Computed values

HSE06 gives the yttrium palladium phosphide YPd₂P₂ [P4/mmm] a computed Eg of 0.00 eV.